Ga4NPAs2 (Pmm2); LDA; mean atomic volume 20.8 Å^3/atom